{"compound": "TaCu", "space_group": "No. 129", "system": "(001) face, 15.1 Å film", "method": "hybrid DFT (HSE06)", "E_vac − E_F [eV]": 5.26}
{"compound": "Sc5Al3N8", "space_group": "No. 99", "method": "DD-RSH-CAM", "calculated largest spacing between adjacent energy levels near the Fermi level [eV]": 1.613, "calculated energy separation between the highest filled and lowest empty states [eV]": 1.613}
{"compound": "Ba6Ni2SiO7", "space_group": "No. 1", "system": "far pair", "method": "DFT (PBEsol)", "total magnetic moment per cell [μ_B]": 4, "largest single-site spin moment (m_max) [μ_B]": 1.153}
{"compound": "Mg3Ni4P4", "space_group": "No. 12", "system": "Co substitutional on Ni (Co_Ni), 1 in 12", "method": "DFT (PBEsol)", "DOS near E_F (about ±0.4 eV) [states/eV per atom]": 0.424}
{"compound": "RuB", "space_group": "P-6m2", "system": "(11-20) surface, 5.7 Å film", "method": "r²SCAN+SOC", "DOS near E_F (about ±0.2 eV) [states/eV per atom]": 0.535}
{"compound": "Cd3Zn2S2Te3", "space_group": "No. 44", "system": "(100) face, 4.3 Å film", "method": "HISS", "calculated bandgap energy [eV]": 2.48}
{"compound": "LaPbSbO6", "space_group": "P312", "system": "(11-20) surface, 10.9 Å film", "method": "DFT (r2SCAN)", "ionization energy [eV]": 7.09}
{"compound": "Mg7Sb", "space_group": "No. 187", "system": "neutral Mg on the Sb site (Mg_Sb), 48-atom cell", "method": "DFT (LDA)", "remark": "doubtful", "DOS near E_F (about ±0.4 eV) [states/eV per atom]": 0.394}
{"compound": "Bi2InSbTe6", "system": "slab cut parallel to the (010) plane, about 10 Å thick (on the ordered crystal's own axes), with Sc for the outermost Sb", "method": "HISS", "E_vac − E_F [eV]": 4.13}
{"compound": "GeC7", "space_group": "Cm", "method": "AM05", "remark": "doubtful: it includes the strain energy of another functional's geometry", "alloy formation energy referenced to the P63/mmc phases of germanium and carbon [meV per atom]": 656.1}
{"compound": "In5AlAs3Sb3", "space_group": "No. 6", "system": "neutral missing In atom (v_In) (site 2 of 5), 24-atom cell, from the pure elements", "method": "SCAN", "remark": "doubtful: it includes the strain energy of another functional's geometry", "E_f [eV]": 2.84}
{"compound": "In2Te3", "space_group": "No. 167", "system": "(10-11) face, 6.1 Å film", "method": "DFT (PBEsol)", "surface energy σ [J m-2]": 0.16}